When a Zn2Ti4N3(0001) slab (space group #164) (sites: 2) is calculated with RPA, on RPBE's structures, the RPA adsorption energy of CO is -0.23 eV. We ran r2SCAN+rVV10 on MoSeS (space group P3m1) and found that its calculated Eg^dir is 1.62 eV. We ran DFT (r2SCAN) on the (102) surface of Ir2ZnGe2 (space group P-4c2) (remark: may be polar) and found that its surface energy is 1.4 J m⁻². We ran DFT-PBEsol on a MgNiIrIn(110) slab (space group #216) (spin polarisation off) and found that its WF is 4.5 eV. We ran DFT (r2SCAN) on AgAu2ScGa2O6 (space group C2/m) and found that its shear modulus of elasticity is 51 GPa and its elastic modulus is 139 GPa. When a CaCu2O4(211) slab (space group #88) is calculated with r2SCAN+U (remark: may be polar), the surface energy is 1.4 J m⁻². We ran DFT (r2SCAN) on NaScTi2Se2S4 (space group #12) and found that its calculated Eg^dir is 0.95 eV. We ran DFT (r2SCAN) on Be2SiC2 (space group P-4m2) and found that its E_f is 0.0 eV atom⁻¹. We ran r2SCAN+rVV10 on a Ba2MnPd2(0001) slab (space group #164) and found that its WF is 2.6 eV. When Pt3Cu2B (space group #212) is calculated with DFT (r2SCAN), the calculated bandgap energy is 0.0 eV. When Rb3TlBi4Se8 (space group #166) is calculated with r2SCAN+rVV10, the cell volume per atom is 31 Å³ per atom. When γ-Ge3N4 is calculated with DFT (r2SCAN), the calculated density is 6.52 g/cm3, the decomposition energy ΔEd (compound minus competing phases) is 98 meV per atom and the cohesive energy Ec is 4.43 eV atom⁻¹. When Ge3N4 (Fd-3m) is measured, the density is 6.57 g/cm³ (γ, spinel). We ran DFT (r2SCAN) on ordered Sr0.5Ca0.5O2 (space group #148) and found that its E_f is -2.0 eV atom⁻¹. When WO(P2O7) (space group #12) is calculated with the RPA on parting layers (on PBEsol's orbitals, with r2SCAN+rVV10's spacing and relaxation), the ACFDT-RPA exfoliation energy E_exf is 12.3 meV Å⁻². We ran DFT (r2SCAN) on an YGaN2(210) slab (space group #33) and found that its surface energy is 1.4 J m⁻². When Ca2(SO4)S (space group #57) is calculated with DFT (r2SCAN), the calculated bandgap energy is 3.3 eV. When a Hf3Au4Sn4(20-1) slab (space group #8) is calculated with DFT (r2SCAN) (remark: may be polar), the surface energy is 1.2 J m⁻². We ran r2SCAN+rVV10 on Ba11Bi4Te5 (space group #9) and found that its bulk modulus K is 29 GPa. We ran DFT (r2SCAN) on a Ca5CdWO6F6(001) slab (space group #1) and found that its surface energy is 0.8 J m⁻². We ran DFT (r2SCAN) on Ti2GeSi3 (space group Pmmn) and found that its cell volume per atom is 15 Å³ per atom. When Na2ZnGeO4 (space group Pna21) is calculated with DFT (r2SCAN), the E_f is -1.9 eV atom⁻¹. We ran r2SCAN+rVV10 on InSbO2F4 (space group #14) and found that its E_f is -2.3 eV atom⁻¹. When K12Cd6Te11 (space group #8) is calculated with r2SCAN+rVV10, the shear modulus of elasticity is 7 GPa and the elastic modulus is 18 GPa. We ran DFT (r2SCAN) on FeSiB (space group C2/m) and found that its calculated bandgap energy is 0.0 eV.